{"formula": "4H-SiC", "sg": "P63mc", "case": "Zn on Si's site, on the 2b site with 4 C neighbours at a mean 1.89 Å", "xc": "r2SCAN with HSE06 band edges", "remark": "the host's gap may be too narrow", "ε(1−/2−) − E_v [eV]": 1.47, "E_c − ε(1−/2−) [eV]": 1.67}
{"formula": "amorphous InGaZnO4 quenched at 270 K/ps", "case": "O atom (bonded to 1 In, 1 Ga and 2 Zn; 3.10 Å from the defect) at interstitial H (charge +1; as a hydroxyl; nearest metals Zn at 2.3 Å, In at 2.5 Å, Zn at 2.8 Å, In at 2.9 Å and Zn at 3.1 Å)", "xc": "r2SCAN meta-GGA", "remark": "such values missed their lab check; a learned potential made the glass", "¹⁷O C_Q [MHz]": 3.25, "EFG asymmetry parameter η": 0.83}
{"formula": "CuAl", "sg": "C2/m", "case": "Al_Cu-V_Cu pair, β = 125°", "xc": "r2SCAN meta-GGA", "remark": "not checked against measurements; a lower path may exist; the path runs obliquely to this direction", "saddle-point volume minus initial-state volume for a jump along c [Å^3]": 2.5, "Vineyard attempt frequency along c [THz]": 27, "absolute value of the imaginary vibrational frequency at the transition state for the jump along the c axis [THz]": 3.3}
{"formula": "Ca2AgSi3", "sg": "Fmmm", "case": "structure optimized with r2SCAN, axes chosen so that c > b > a", "xc": "HSE06 + Boltzmann transport with a constant relaxation time", "remark": "the same calculation in r2SCAN missed its lab check on Hall coefficients for a constant mean free path; the mean Hall coefficient's sign depends on the scattering that is assumed; so anisotropic that a polycrystal's value can lie far from the mean", "weak-field ordinary Hall coefficient at 295 K with the magnetic field along the a axis [×10⁻¹⁰ m³/C]": -1.71, "ordinary R_H at 295 K (H ∥ b, low-field limit, negative if electron-like) [×10⁻¹⁰ m³/C]": -15.4, "initial slope dρ_H/dB of the ordinary Hall resistivity at 295 K for B ∥ c (negative if electron-like) [×10⁻¹⁰ m³/C]": 15.6, "direction-averaged ordinary low-field Hall coefficient R_H at 295 K (negative for electrons) [×10⁻¹⁰ m³/C]": -0.517}
{"formula": "oxidation of the Si-Si bond in the SiGe cluster model Si(GeH3)(SiH3)(OH)-SiH3 by aqueous H2O2", "case": "reactants plus 3 explicit H2O, etchant conc. 1 M, multistep oxidative route", "xc": "LC-ωPBE-D3(BJ)/SMD//B3LYP-D4", "remark": "this method missed its lab check", "Gibbs energy of activation at 25 °C taken as the largest increase from the reactants or any preceding minimum [kJ mol⁻¹]": 126.4, "log10 of the pseudo-first-order Eyring rate constant per bond in s⁻¹ at 25 °C and 1 mol/L etchant": -9.3}
{"formula": "TiO2 in the rutile structure with Y on 1 of the Ti sites and F on 1 of the O sites in 8 formula units", "case": "lowest-energy ordering found, stress-free Cm structure, ideal rutile setting with a ≤ b, clamped single-domain response at 0 K", "xc": "r2SCAN+rVV10 with PBEsol's Born charges and ε∞", "remark": "this method missed its lab check; undoped rutile TiO2 comes out much too soft", "c-axis large-signal dielectric constant κ for a ±1 MV/cm field swing": 62.2, "P_ind (1 MV/cm, c axis, stiffer polarity) [μC/cm²]": 5.40, "stored energy density U for a 1 MV/cm field in the less polarizable sense of the c axis [J/cm³]": 2.68, "induced dipole moment per unit volume at 1 MV/cm along +c or −c, whichever is dielectrically softer [μC/cm²]": 5.43, "dielectric energy storage density at 1 MV/cm along the more polarizable of the +c and −c directions [J/cm³]": 2.69}
{"formula": "dissociative electron attachment to gas-phase CH2I yielding CH2⁻ + I", "xc": "PBE0-D3(BJ)//ωB97X-D3(BJ)", "remark": "not checked against measurements", "thermochemical reaction threshold ΔE(0 K) [eV]": 2.31}
{"formula": "isolated slab with 5 metal-atom layers built from bulk P42/nmc Hf0.5Zr0.5O2 in the (101) orientation", "case": "indexed with a = 3.6 Å, b = 3.6 Å, c = 5.2 Å, alternating Hf/Zr layers, coverage of 3 HCl per 45 Å² surface cell on each side", "xc": "one-shot HSE06 on r2SCAN+rVV10 orbitals and geometries", "remark": "not checked against measurements; it may have no barrier to the lower form; sensitive to the arrangement of H; only metastable; the k-mesh can miss a band edge", "ionisation energy on the higher-vacuum-level side [eV]": 8.65, "ionisation energy on the lower-vacuum-level side [eV]": 8.28, "electron affinity of the surface with the higher vacuum level [eV]": 3.47, "electron affinity relative to the lower of the film's two vacuum levels [eV]": 3.10, "theoretical band gap (counting any surface states) [eV]": 5.18}
{"formula": "pristine iridium (111) substrate", "case": "Si atom (in C2H6NSi; bonded to N, and to 3 Ir of the surface) of reacted SiH3(NMe2) (split into C2H6NSi (on Ir) and 3 × H (on Ir)), areal coverage of 0.98 per square nanometer", "xc": "RPBE ΔSCF on r2SCAN+rVV10 geometries", "remark": "not checked against measurements; other products may be lower", "core-level Si 2p3/2 binding-energy shift (relative to Si bonded to 3 H and N in gaseous SiH3(NMe2), after adding the adsorbate-free surface's work function) [eV]": -1.26}
{"formula": "Pd3Bi2S2", "sg": "C2/m", "case": "r2SCAN structure, axes c < b < a", "xc": "r2SCAN meta-GGA", "ρλ (constant λ, from direction-averaged σ) [×10⁻¹⁶ Ω m²]": 24.6}
{"formula": "gas-phase dissociative electron attachment e⁻ + Hf(OMe)2 → Hf(OMe) + OCH3⁻", "xc": "CCSD(T)//ωB97X-D3(BJ)", "remark": "not checked against measurements", "thermochemical reaction threshold ΔE(0 K) [eV]": 3.72}
{"formula": "amorphous MoO3 with an OH density of 4.1 nm⁻², as a model of native Mo oxide", "case": "reaction O-[C6H11]* + MoCl5 → O-MoCl4* + [C6H11]Cl at a full inhibitor layer of 3-hexyne (bound by hexyne + H* → C6H11*; 2.7 per nm²), less one molecule per cell,, simulation cell cross-section 1.46 nm²", "xc": "rev-vdW-DF2//r2SCAN+rVV10", "remark": "not checked against measurements; one patch of a glass that a learned potential made", "E(separated products) − E(separated reactants) [eV]": 0.32}
{"formula": "clean (0001) surface of ruthenium", "case": "tetrakis(dimethylamido)hafnium adsorbed, simulation cell cross-section 1.01 nm²", "xc": "RPBE//r2SCAN+rVV10", "remark": "not checked against measurements; crowded by its periodic images", "molecular adsorption energy, E(surface + molecule) − E(surface) − E(molecule) [eV]": 0.35}
{"formula": "reaction Ni(tmeda)Cl* + AlH3Cl* → NiH(tmeda)Cl* + AlH2Cl* on Al/Ni-terminated NiAl(110)", "case": "tmeda: tetramethylethylenediamine", "xc": "optB88-vdW//rev-vdW-DF2", "remark": "this method puts whole depositions too far uphill", "energy of reaction with all species adsorbed separately [eV]": -0.25}
{"formula": "TiN(111) slab capped by a complete O plane in place of the next N plane, with one O–H bond per three capping O atoms", "case": "Ga atom (bonded to 3 C, and to O of the surface) of intact adsorbed GaMe3, areal coverage of 1.08 per square nanometer", "xc": "r2SCAN ΔSCF on r2SCAN+rVV10 geometries", "remark": "not checked against measurements; an idealized termination", "initial-state part of the Ga 2p3/2 shift (relative to Ga bonded to 3 C in gaseous GaMe3, after adding the adsorbate-free surface's work function) [eV]": -1.19}
{"formula": "clean (111) surface of copper", "case": "tetrakis(ethylmethylamido)hafnium adsorbed on a full inhibitor layer of acetic acid (bound by AcOH → C2H3O2* + ½ H2; 6.7 per nm²), less one molecule per cell,, 1.48 nm² supercell, gas pressure 10 Pa", "xc": "transition-state theory on rev-vdW-DF2//r2SCAN+rVV10", "remark": "not checked against measurements; with estimated vibrations", "log10 θ_eq of the intact molecule at 250 °C, neglecting reactions": -11.5}